Calculated properties

the reactant complex of the gas-phase protolysis GaF3 + H2O2 → Ga(OOH)F2 + HF, singlet | r2SCAN-D4//ωB97X-D3(BJ) (remark: not checked against measurements) | 298 K enthalpy referenced to the isolated reactants -107.1 kJ mol⁻¹
clean Al(111) single-crystal surface, ordered monolayer of the carboxylic acid C13H23F3O2 (R-COOH → RCOO* + ½ H2, R = 12,12,12-trifluorododecyl), Γ = 4.15 molecules nm⁻², 2/cell | BEEF-vdW on rev-vdW-DF2 geometries (remark: not checked against measurements; a thicker slab binds a little more weakly) | SAM formation energy per molecule vs the unfunctionalized surface and gas-phase precursor (negative if exothermic) -2.50 eV
rhombohedral LAO, oxygen-vacancy-assisted migration of oxygen-site sulfur, path: the lowest for long-range travel, charge +2 | HSE06 (remark: rough, as the host's stress is far from linear; a rival form or path lies close; an unconfirmed saddle; not checked against measurements) | minimum eigenvalue of ΔP_ij = P_ij(saddle) − ⟨P_ij(ground state)⟩, averaged over orientations, P being the elastic dipole tensor (positive for expansion) -13.6 eV | middle eigenvalue of ΔP = P_saddle − ⟨P_ground state⟩, with ⟨ ⟩ the average over orientations (positive for lattice expansion) 7.8 eV | largest principal value of the saddle-point elastic dipole tensor relative to the orientationally averaged ground-state dipole tensor (positive for lattice expansion) 14.1 eV
TaF4 adsorbed on I-precovered (2.9 nm⁻²) Al-terminated Al3Ta(110), 1.4 nm² surface supercell | rev-vdW-DF2 | q_ads (Bader) -1.78 e | change in surface work function after adsorption -0.06 eV | highest harmonic wavenumber of the adsorbate 472 cm^-1
hydrogenated amorphous carbon (a-C:H) with 36% H (modelled as C96H54), reaction C=C + NH3 → C(NH2)-CH of one molecule with one C=C bond, mean over 3 typical bonds | PBE0-D3(BJ) on r2SCAN+rVV10 geometries (remark: barely checked against measurements; the glass is a bond-switching model; probably about 0.2 eV too low, to judge by coupled cluster on molecules) | energy of the activated complex relative to the free gas and the bare glass 3.28 eV | activation energy relative to the molecule's lowest-energy state next to the bond 3.35 eV
fluorinated monoclinic HfO2(-111), with 18.3 F per nm², O atom (bonded to 2 O) of intact adsorbed O3, coverage 0.76 per nm² | HSE06 ΔSCF on r2SCAN+rVV10 geometries (remark: its lab check passed, but had no case like this; the surface is metastable, as it has a lower form; less sure, as electrons probably drifted into a level that the hole pulls down; functionals disagree widely) | BE(O 1s) relative to E_vac of the surface prior to adsorption (single-line experimental calibration) 546.02 eV | ΔE_B(O 1s) relative to the substrate line 8.07 eV
SiBr3Cl* dissociation to SiBr2Cl* + Br* over the hexagonal MoSi2(10-11) surface with Si termination | RPBE//rev-vdW-DF2 (remark: not checked against measurements; the surface itself rearranges) | surface reaction energy ΔE, each adsorbate in its own cell -0.30 eV
C on Si's site near the interface of nitrided SiO2 on the polar faces of 4H-SiC, 1.1 Å into the 4H-SiC from interface 2, the C face, (000-1), of 4H-SiC against nitrided SiO2, at a site bonded to 2 C + 2 N | r²SCAN (remark: one site in one model; includes a wider rearrangement of the stack; the same calculation in HSE06 missed its lab check) | thermodynamic charge-state transition energy (0/-1) measured from the valence band top of 4H-SiC 1.17 eV
hexagonal lanthana, V_O–Hf_La, lowest-energy configuration for each charge state | r²SCAN (remark: the supercell may bias an open shell's anisotropy; not checked against measurements) | slope of defect formation energy vs. (001) biaxial tensile strain, charge state +2, Fermi level at VBM 268 meV/% | strain sensitivity of the defect formation energy under [100] uniaxial tensile stress, signed minimum over orientations (q = +2, Fermi level at VBM) 50 meV/% | strain coefficient of the formation energy (tension positive) for uniaxial loading along [100] with free lateral relaxation, most positive over orientations, charge +2, Fermi level at E_V 54 meV/%
F grain-boundary diffusion in fcc Ir along the Σ5 (310)[001] symmetric tilt boundary | RPBE (remark: the same calculation in r2SCAN missed its lab check) | activation energy for migration of the F–vacancy pair on Ir sites along [001] 1.59 eV | activation energy for migration of the F–vacancy pair on Ir sites along [1-30] 1.55 eV | migration activation energy E_m of the F interstitial along [001] 2.11 eV | migration activation energy E_m of the F interstitial along [1-30] 1.29 eV
Si₂=O• centre in place of the Si₂=N• dangling bond near the interface of Si3N4 on the polar faces of GaN, depth 2.5 Å in a-Si3N4 from interface 2 with the N face (000-1) of GaN | r²SCAN (remark: one site in one model; shallow levels aren't counted; its depth differs with its charge) | stable charge state q for E_F anywhere in the GaN band gap 0.00 e
dinickel silicide (space group Pnma, orthorhombic), Hf_Ni defect, lowest of the nonequivalent sites, elemental-reference or zero-vacancy-energy bounds for the rich limits, equilibrium with other compounds disregarded | PBEsol on r2SCAN geometries (remark: not checked against measurements) | Hf impurity formation energy in the Ni-rich limit, referenced to bulk Hf 1.02 eV | Hf impurity formation energy in the Si-rich limit, referenced to bulk Hf 0.08 eV
ZnO (wurtzite), Ca content 25% of cation sites, (0001) layer biaxially strained by -2%, one quasi-random Zn36Ca12O48 structure, one polar domain | r2SCAN+rVV10 (remark: this method missed its lab check) | substrate-clamped piezoelectric constant d33,f in the out-of-plane direction 8.97 pm/V
a free-standing (110) film of 6 cation layers cut from rutile (P42/mnm) GeO2, 2×1 cell, bare, doped with 2 N for O and 1 O vacancy per 36 Å² cell, dopants in the outermost cation layer | r2SCAN+rVV10 (remark: not checked against measurements) | mean doping-induced bond-vector change in cation layer 1 from the dopant-side face 0.39 Å | mean doping-induced bond-vector change in cation layer 2 from the dopant-side face 0.06 Å | mean doping-induced bond-vector change in cation layer 3 from the dopant-side face 0.02 Å | mean doping-induced bond-vector change in cation layer 4 from the dopant-side face 0.01 Å | mean doping-induced bond-vector change in cation layer 5 from the dopant-side face 0.00 Å | mean doping-induced bond-vector change in cation layer 6 from the dopant-side face 0.00 Å
C (space group Fd-3m), interstitial C, net spin 1 μB at charge -1 and 0 μB at charge -2, in a metastable form at charge -1 | HSE06 (remark: such barriers missed their lab check, and real ones can be far lower) | electron capture barrier E_b (classical, CCD, initial charge state q = -1) 0.29 eV | activation barrier for capture of an electron at charge -1, Marcus model 0.28 eV
HZO (space group Pc, monoclinic), H_i–V_O, at an O site coordinated by 2 Hf and 2 Zr (mean distance 2.19 Å), magnetic moment 0 μB in charge state -1 and 1 μB in charge state -2, metastable configuration in charge state -2 | HSE06 (remark: the host also self-traps holes; such values missed their lab check) | full width at half maximum of the emission band at 0 K for hole capture at charge -2 0.47 eV
an O vacancy near the interface of HfO2 on Si(001), 6.5 Å into the amorphous HfO2 from interface 1, the upper (001) face of Si against HfO2, total charge 0, reaction: the O vacancy + H2 → 2 H on its cations | r²SCAN (remark: one path at one site in one model; the H2 is bound to the site; a doubtful saddle; no saddle lies above both ends; not checked against measurements) | transition-state energy relative to the isolated neutral site and gas-phase H2 0.66 eV
added hydrogen atom in amorphous Ru80P20, single cell, most stable site, neighbours Ru 1.87, 1.89, 1.97, 2.04, 2.05 Å, no ZPE | RPBE on rescaled r2SCAN geometries (remark: the same calculation in r2SCAN missed its lab check on diffusion barriers; a learned potential made the glass) | solution energy per atom at the energetically most favourable site, relative to H2(g) 0.20 eV
the reaction CH3CH2OH* → CH3CH2O* + H* on Mo(110) precovered with 3.6 PF3 per nm², 1.12 nm² cell | rev-vdW-DF2 | length of the breaking O-H bond in the transition state 1.18 Å | rigid-slab imaginary frequency at the first-order saddle point, given as a positive number 988 cm^-1 | Bader charge on the adsorbate in the transition state (net) -0.26 e | zero-point energy correction to the forward activation energy -0.19 eV
bare θ-TaN(0001), ending in Ta, O atom (bonded to 3 Ta of the surface) of reacted acetic acid (split into C2H3O (on Ta), O (on Ta) and H (on Ta)), surface coverage 1.12 nm⁻² | PBEsol ΔSCF on r2SCAN+rVV10 geometries (remark: not checked against measurements; the surface is metastable, as it has a lower form; other products may be lower) | O 1s BE shift (after adding the work function of the surface without adsorbates, reference: O attached to C in AcOH vapor) -2.33 eV
bare tetragonal SrTiO3(001), SrO-ended, ordered monolayer of the alcohol C12H26O (R-OH → RO* + H*, R = dodecyl, H* on a surface anion), Γ = 3.3 molecules nm⁻², 1/cell | BEEF-vdW on rev-vdW-DF2 geometries (remark: this kind of calculation missed its lab check; such changes were mostly too negative) | work function shift ΔΦ on coating (vacuum-level step, excluding band bending) 1.31 eV
a-SiOₓ, x = 1.5, with a single Ni interstitial, q = -1, E_F = E_g/2 above the VBM, average of the lowest-energy sites of all cells | r²SCAN (remark: not checked against measurements; the glass is a bond-switching model) | solution energy with respect to elemental bulk Ni 2.40 eV | E_sol vs. isolated Ni atom -2.19 eV
beta-gallium(III) oxide (space group C2/m, monoclinic), Zn_Ga–Ca_Ga, charge -1, spin 1/2, on the Ga site with 4 O at a mean 1.84 Å and the Ga site with 6 O at a mean 2.00 Å, about C1 symmetry, nucleus: Ga with 4 O at 1.83 to 1.87 Å, 3.43 Å from the atom with the most spin | r2SCAN on HSE06 geometries (remark: the isotropic part lacks core polarization; in a test radical the isotropic part was over 25% off the all-electron value) | Fermi contact term for ⁶⁹Ga -20.1 MHz | axial hyperfine coupling constant b of ⁶⁹Ga (with A∥ = a + 2b) 0.47 MHz
interstitial Au solute atom in hydrogenated amorphous silicon carbonitride SiCN:H (39% H), charge state 0, averaged over the lowest-energy site in each cell | r²SCAN (remark: this method missed its lab check; the glass is a bond-switching model; charge or spin leaves the guest in some cells) | shortest interatomic distance from Au 1.74 Å